First-principles data

At the r2SCAN+rVV10 level, LiRaP [Pnma] shows a number of electrons in occupied 3p states per P atom of 4.9 and a barycentre of the filled part of the P 3p band referenced to the valence band edge E_v of -1.00 eV.
At the r2SCAN+rVV10 level, C7H8Cl3N [P21/c] shows a number of electrons in occupied 2p states per C atom of 2.7, a barycentre of the filled part of the C 2p band referenced to the valence band edge E_v of -5.01 eV, a number of electrons in occupied 1s states per H atom of 0.6, a barycentre of the filled part of the H 1s band referenced to the valence band edge E_v of -5.68 eV, a number of electrons in occupied 2p states per N atom of 3.4 and a barycentre of the filled part of the N 2p band referenced to the valence band edge E_v of -6.62 eV.
At the r²SCAN level, HfAs2O7 (hafnium pyroarsenate) [P21/c] shows a number of electrons in occupied 5d states per Hf atom of 1.7, a barycentre of the filled part of the Hf 5d band referenced to the valence band edge E_v of -3.08 eV, a number of electrons in occupied 4s states per As atom of 0.5, a barycentre of the filled part of the As 4s band referenced to the valence band edge E_v of -8.41 eV, a number of electrons in occupied 4p states per As atom of 1.1 and a barycentre of the filled part of the As 4p band referenced to the valence band edge E_v of -4.53 eV.
According to r²SCAN, ZrNbAs [I4/mmm] has a number of electrons in occupied 4d states per Zr atom of 3.2, a Zr 4d-band center vs. E_F (occupied states) of -2.62 eV, a number of electrons in occupied 4d states per Nb atom of 4.3, a Nb 4d-band center vs. E_F (occupied states) of -2.61 eV, a number of electrons in occupied 4s states per As atom of 1.4 and an As 4s-band center vs. E_F (occupied states) of -12.42 eV.
According to r²SCAN, Sc3GaN [Cmcm] has a number of electrons in occupied 3d states per Sc atom of 1.7, a Sc 3d-band center vs. E_F (occupied states) of -1.96 eV, a number of electrons in occupied 4s states per Ga atom of 1.3, a Ga 4s-band center vs. E_F (occupied states) of -6.31 eV, a number of electrons in occupied 4p states per Ga atom of 2.8 and a Ga 4p-band center vs. E_F (occupied states) of -1.71 eV.
At the r2SCAN+rVV10 level, C16H4AgCl4N8 [I41/a] shows a number of electrons in occupied 1s states per H atom of 0.6, a H 1s-band center vs. E_F (occupied states) of -6.67 eV, a number of electrons in occupied 3p states per Cl atom of 5.0 and a Cl 3p-band center vs. E_F (occupied states) of -3.83 eV.
According to r²SCAN, AgZnIrF6 [P-31c] has a number of electrons in occupied 2p states per F atom of 5.6 and a barycentre of the filled part of the F 2p band referenced to the valence band edge E_v of -5.42 eV.
At the r²SCAN level, SrRhZnSn2 [P4/nmm] shows a number of electrons in occupied 4d states per Rh atom of 8.6, a Rh 4d-band center vs. E_F (occupied states) of -2.31 eV, a number of electrons in occupied 3d states per Zn atom of 10, a Zn 3d-band center vs. E_F (occupied states) of -7.50 eV, a number of electrons in occupied 5s states per Sn atom of 1.5 and a Sn 5s-band center vs. E_F (occupied states) of -7.60 eV.
According to r²SCAN, La6CoIn2N [P-1] has a number of electrons in occupied 5d states per La atom of 2.0, a La 5d-band center vs. E_F (occupied states) of -1.63 eV, a number of electrons in occupied 4f states per La atom of 0.2, a La 4f-band center vs. E_F (occupied states) of -1.44 eV, a number of electrons in occupied 3d states per Co atom of 7.9 and a Co 3d-band center vs. E_F (occupied states) of -1.95 eV.
At the r²SCAN level, Pd4Zn3In [R-3m] shows a number of electrons in occupied 4d states per Pd atom of 9.5, a Pd 4d-band center vs. E_F (occupied states) of -3.28 eV, a number of electrons in occupied 3d states per Zn atom of 10, a Zn 3d-band center vs. E_F (occupied states) of -7.48 eV, a number of electrons in occupied 5s states per In atom of 1.2 and an In 5s-band center vs. E_F (occupied states) of -6.58 eV.
According to r²SCAN, Ca2Ir4GaP3 [P-4m2] has a number of electrons in occupied 3p states per P atom of 3.6 and a P 3p-band center vs. E_F (occupied states) of -5.35 eV.
According to r²SCAN, Ca2Al7 [R-3m] has a number of electrons in occupied 3p states per Al atom of 2.4 and an Al 3p-band center vs. E_F (occupied states) of -3.50 eV.
At the r2SCAN+U level, MnCr2VO8 [Cmmm] shows a number of electrons in occupied 3d states per Mn atom of 4.8, a Mn 3d-band center vs. E_F (occupied states) of -4.88 eV, a number of electrons in occupied 3d states per Cr atom of 4.0, a Cr 3d-band center vs. E_F (occupied states) of -3.07 eV, a number of electrons in occupied 3d states per V atom of 2.8 and a V 3d-band center vs. E_F (occupied states) of -4.79 eV.
According to r²SCAN, CaNi4P2 [P42/mnm] has a number of electrons in occupied 3d states per Ni atom of 8.9, a Ni 3d-band center vs. E_F (occupied states) of -2.18 eV, a number of electrons in occupied 3p states per P atom of 4.0 and a P 3p-band center vs. E_F (occupied states) of -4.81 eV.
According to r2SCAN+rVV10, C5H4Br2S4 [P21/c] has a number of electrons in occupied 2p states per C atom of 3.2, a number of electrons in occupied 1s states per H atom of 0.7, a barycentre of the filled part of the H 1s band referenced to the valence band edge E_v of -5.90 eV, a number of electrons in occupied 3p states per S atom of 4.0, a barycentre of the filled part of the S 3p band referenced to the valence band edge E_v of -3.34 eV and a number of electrons in occupied 4p states per Br atom of 5.1.
According to r²SCAN, Fe6RhPt5 [Immm] has a number of electrons in occupied 3d states per Fe atom of 6.5, a Fe 3d-band center vs. E_F (occupied states) of -3.35 eV, a number of electrons in occupied 4d states per Rh atom of 8.4, a Rh 4d-band center vs. E_F (occupied states) of -2.63 eV, a number of electrons in occupied 5d states per Pt atom of 9.0 and a Pt 5d-band center vs. E_F (occupied states) of -3.79 eV.
According to r²SCAN, Ce(AsO4)Cl [C2/m] has a number of electrons in occupied 5d states per Ce atom of 1.4, a barycentre of the filled part of the Ce 5d band referenced to the valence band edge E_v of -3.25 eV, a number of electrons in occupied 4f states per Ce atom of 0.9, a barycentre of the filled part of the Ce 4f band referenced to the valence band edge E_v of -1.59 eV, a number of electrons in occupied 4s states per As atom of 0.6 and a barycentre of the filled part of the As 4s band referenced to the valence band edge E_v of -8.46 eV.
At the r²SCAN level, CaIr2GaGe [P4/nmm] shows a number of electrons in occupied 5d states per Ir atom of 8.2, an Ir 5d-band center vs. E_F (occupied states) of -2.88 eV, a number of electrons in occupied 4s states per Ga atom of 1.2, a Ga 4s-band center vs. E_F (occupied states) of -7.04 eV, a number of electrons in occupied 4p states per Ga atom of 2.2 and a Ga 4p-band center vs. E_F (occupied states) of -3.89 eV.
At the r²SCAN level, Y3Mg3CuAgGa [P-6] shows a number of electrons in occupied 4d states per Y atom of 2.2, an Y 4d-band center vs. E_F (occupied states) of -1.52 eV, a number of electrons in occupied 3d states per Cu atom of 9.8, a Cu 3d-band center vs. E_F (occupied states) of -3.07 eV, a number of electrons in occupied 4d states per Ag atom of 9.8 and an Ag 4d-band center vs. E_F (occupied states) of -5.25 eV.
According to r2SCAN+U+rVV10, Mn3F8·12H2O [P-1] has a number of electrons in occupied 3d states per Mn atom of 4.9, a barycentre of the filled part of the Mn 3d band referenced to the valence band edge E_v of -3.54 eV, a number of electrons in occupied 2p states per O atom of 5.1, a barycentre of the filled part of the O 2p band referenced to the valence band edge E_v of -5.07 eV, a number of electrons in occupied 1s states per H atom of 0.3 and a barycentre of the filled part of the H 1s band referenced to the valence band edge E_v of -8.21 eV.
At the r²SCAN level, Ag2Au [Cmcm] shows a number of electrons in occupied 4d states per Ag atom of 9.9, an Ag 4d-band center vs. E_F (occupied states) of -4.66 eV, a number of electrons in occupied 5d states per Au atom of 9.8 and an Au 5d-band center vs. E_F (occupied states) of -4.29 eV.
According to r²SCAN, Cu3NbO4 [I-42m] has a number of electrons in occupied 3d states per Cu atom of 9.7, a Cu 3d-band center vs. E_F (occupied states) of -1.11 eV, a number of electrons in occupied 4d states per Nb atom of 2.9, a Nb 4d-band center vs. E_F (occupied states) of -5.53 eV, a number of electrons in occupied 2p states per O atom of 5.0 and an O 2p-band center vs. E_F (occupied states) of -5.80 eV.
According to r2SCAN+rVV10, La8P3NSe4 [R-3m] has a number of electrons in occupied 5d states per La atom of 1.9, a La 5d-band center vs. E_F (occupied states) of -2.85 eV, a number of electrons in occupied 4f states per La atom of 0.2, a La 4f-band center vs. E_F (occupied states) of -2.40 eV, a number of electrons in occupied 3p states per P atom of 3.7 and a P 3p-band center vs. E_F (occupied states) of -2.59 eV.
According to r²SCAN, La3CmO4Cl4 [Pmm2] has a number of electrons in occupied 5d states per La atom of 1.2, a barycentre of the filled part of the La 5d band referenced to the valence band edge E_v of -2.38 eV, a number of electrons in occupied 4f states per La atom of 0.2, a barycentre of the filled part of the La 4f band referenced to the valence band edge E_v of -1.45 eV, an occupation number n_6d per Cm atom of 1.2 and a center of gravity of occupied Cm 6d states relative to the valence band edge E_v of -2.39 eV.